With r2SCAN+SOC, we obtain for hexagonal intermetallic ScAl2 [P63/mmc] a DOS within ~0.4 eV of EF of 0.545 states/eV per atom.
Calculations on Fe substituting for Al in Ti3AlC2 [P63/mmc] (1 in 8) with hybrid DFT (HSE06) yield a DOS within ~0.4 eV of EF of 0.263 states/eV per atom, a spin polarization near EF of 5.88 %, a net μ_spin per cell of 1.401 μ_B and a maximum atom-resolved spin moment of 3.062 μ_B.